## α-cristobalite SiO₂(101) slab bearing 4.9 single silanols (≡Si-OH) per square nanometer of surface, band of the bend of CH bonded to two C and Ir (mixed with the Si-O stretch of OH bonded to Si; the 3rd highest in wavenumber of 5 such; one mode per cell) at the reacting site after the step O-H* + Ir(MeCp)(chd) → O-Ir(chd)* + MeCpH (chd = 1,3-cyclohexadiene), in-plane cell area of 1.6 nm²
r2SCAN+rVV10 results
remark: the product may have lower forms
portion of the band attributable to the stated motion: 37 %